According to HSE06-D3(BJ)//r2SCAN+rVV10, the reaction O-H* + ZnCl2 → O-ZnCl* + HCl (first ligand exchange) on hydroxylated m-HfO₂(1̄11) slab carrying 2.3 terminal OH and 2.3 bridging OH groups per square nanometre (1.31 nm² cell) has a calculated E_LUMO − E_HOMO of the thin slab before the step (surface states counted) of 5.93 eV, an E_HOMO − E_vac of the slab before the reaction step of -7.75 eV, a slab LUMO energy relative to vacuum before the reaction step of -1.82 eV, a calculated HOMO–LUMO gap of the thin slab at the TS (including surface states) of 5.33 eV, a calculated band gap of the thin slab after the reaction step (surface states included, any gas-phase product removed) of 5.33 eV and a highest occupied level of the slab relative to the vacuum level after the reaction and removal of any gaseous product of -7.26 eV.
At the HSE06-D3(BJ)//r2SCAN+rVV10 level, the etch step XeF2(g) → F (on 1 C) + XeF (on 1 C) (XeF2 breaking its Xe-F bond) on bare diamond(100) with symmetric dimers (2×1) (1.01 nm² cell) (remark: its k-points omit Γ, so the gap may be too wide; r2SCAN+rVV10's magnetism here may be an artefact) shows a calculated thin-slab energy gap before the reaction step, taking surface states into account of 2.64 eV, an E_HOMO − E_vac of the slab before reaction of -6.36 eV, a lowest unoccupied level of the slab relative to the vacuum level before reaction of -3.73 eV, a calculated HOMO–LUMO gap of the thin slab at the transition state, including surface states of 1.65 eV and a calculated band gap of the thin slab with adsorbed products, including surface states of 2.63 eV.
According to HSE06-D3(BJ)//r2SCAN+rVV10, the reaction GeH3C4H9(g) → GeH2C4H9* + H* (dissociative adsorption) at neighbouring atoms of two dimers in one row (bare Si and bare Si) on clean Si(001)-(2×1) surface (2.36 nm² cell) (remark: a state with two lone dangling bonds may have a lower, spin-polarized form; its k-points omit Γ, so the gap may be too wide) has a calculated thin-slab band gap including surface states with the products adsorbed of 0.93 eV.
According to HSE06-D3(BJ)//r2SCAN+rVV10, the etch step *Al + *OH + HF(g) + NH3(g) → *Al-F + H2O(g) + NH3(g) (HF turning OH into H2O, with NH3 as the proton's relay) on Al₂O₃(11̄02) (α phase) with a hydroxylated surface of 4.1 terminal and 4.1 bridging OH per square nanometre (1.22 nm² cell) (remark: the saddle covers only a later part of the step) has a calculated HOMO–LUMO gap of the thin slab at the transition state, including surface states of 6.01 eV.
According to HSE06-D3(BJ)//r2SCAN+rVV10, the etch step (*O)2SiCl2 + HF(g) → (*O)SiCl2F + *OH (HF breaking the Si-O back bond; once the site has reacted with 1 HCl) on α-cristobalite SiO2(101) with 4.9 Cl per nm² (1.63 nm² cell) has a calculated thin-slab energy gap before the reaction step, taking surface states into account of 7.39 eV, an E_HOMO − E_vac of the slab before reaction of -8.96 eV, a lowest unoccupied level of the slab relative to the vacuum level before reaction of -1.57 eV, a calculated HOMO–LUMO gap of the thin slab at the transition state, including surface states of 7.34 eV and a calculated band gap of the thin slab with adsorbed products, including surface states of 7.38 eV.
At the HSE06-D3(BJ)//r2SCAN+rVV10 level, the etch step (*Si)CH3 → *SiH + CH2(g) (CH2 leaving; once the site has reacted with 2 H2) on 4H-SiC(000-1), with one H on each top C atom (0.98 nm² cell) (remark: on the hexagonally stacked one of this polytype's two terraces) shows a calculated thin-slab energy gap before the reaction step, taking surface states into account of 3.47 eV, an E_HOMO − E_vac of the slab before reaction of -4.69 eV and a lowest unoccupied level of the slab relative to the vacuum level before reaction of -1.22 eV.
According to HSE06-D3(BJ)//r2SCAN+rVV10, the reaction WF6 → WF5* + F* (dissociative adsorption) on bare Cu2O(111) (1.24 nm² cell) (remark: other bonds change too) has a calculated HOMO–LUMO gap of the thin slab at the TS (including surface states) of 1.50 eV and a calculated thin-slab band gap including surface states with the products adsorbed of 1.17 eV.
According to HSE06-D3(BJ)//r2SCAN+rVV10, the reaction NH2* + N2H4 → NHNH2* + NH3 (surface group's replacement) on amorphous Si2N2O with 1.7 NH2, 3.4 OH and 3.4 NH per nm² (1.18 nm² cell) (remark: one patch of a glass that a learned potential made) has a calculated E_LUMO − E_HOMO of the thin slab before the step (surface states counted) of 5.19 eV, an E_HOMO − E_vac of the slab before the reaction step of -6.25 eV, a slab LUMO energy relative to vacuum before the reaction step of -1.06 eV and a calculated HOMO–LUMO gap of the thin slab at the TS (including surface states) of 4.96 eV.
According to HSE06-D3(BJ)//r2SCAN+rVV10, the etch step (*Ge)(*GeH)GeF2 + HCl(g) → (*GeH)GeClF2 + *GeH (HCl breaking the Ge-Ge back bond; once the site has reacted with 1 HF) on H-terminated Ge(110) (one H per surface Ge atom) (1.36 nm² cell) (remark: its k-points omit Γ, so the gap may be too wide) has a calculated thin-slab energy gap before the reaction step, taking surface states into account of 2.41 eV, an E_HOMO − E_vac of the slab before reaction of -5.42 eV, a lowest unoccupied level of the slab relative to the vacuum level before reaction of -3.01 eV, a calculated HOMO–LUMO gap of the thin slab at the transition state, including surface states of 1.31 eV and a calculated band gap of the thin slab with adsorbed products, including surface states of 2.39 eV.
According to HSE06-D3(BJ)//r2SCAN+rVV10, the etch step (*Ge)2(*GeCl)SiCl + Cl2(g) → (*Ge)2SiCl2 + *GeCl2 (Cl2 breaking the Si-Ge dimer bond) on Si0.5Ge0.5(100)-(2×1), with one Cl on each dimer atom (at the Si that starts bonded to Cl at 2.04, Ge at 2.38, Ge at 2.39 and Ge at 2.46 Å, whose 2.46 Å bond breaks, 1.22 nm² cell) (remark: its k-points omit Γ, so the gap may be too wide; one random arrangement of the alloy) has a calculated thin-slab energy gap before the reaction step, taking surface states into account of 1.89 eV, an E_HOMO − E_vac of the slab before reaction of -6.59 eV, a lowest unoccupied level of the slab relative to the vacuum level before reaction of -4.69 eV, a calculated band gap Eg of the thin slab after reaction (surface states included, any gas-phase product removed) of 1.89 eV, a highest occupied energy level of the slab relative to vacuum after the reaction step and removal of any gaseous product of -6.58 eV and an E_LUMO − E_vac of the slab (after the step, any gaseous product desorbed) of -4.68 eV.
According to HSE06-D3(BJ)//r2SCAN+rVV10, a neutral Ga atom on Si's site in H/Si(001)-(2×1) surface subjected to −3.0% in-plane biaxial strain (2.22 nm² cell) (remark: its k-points omit Γ, so the gap may be too wide) has a calculated gap of the thin slab with its surface states (with Ga in the top atomic layer, without that site's H) of 1.53 eV, a highest occupied level of the slab (with Ga in the top atomic layer, without that site's H, relative to vacuum) of -5.04 eV and a lowest unoccupied level of the slab (with Ga in the top atomic layer, without that site's H, relative to vacuum) of -3.52 eV.
At the r2SCAN+rVV10 level, the reaction O-H* + Si2Cl6 → O-Si(SiCl3)Cl2* + HCl (first ligand exchange; SiCl3 = trichlorosilyl) on hydroxylated m-ZrO₂(1̄11) surface with 2.3 nm⁻² terminal OH, 2.3 nm⁻² bridging OH and 2.3 nm⁻² H₂O (1.33 nm² cell) shows a calculated E_LUMO − E_HOMO of the thin slab before the step (surface states counted) of 4.48 eV.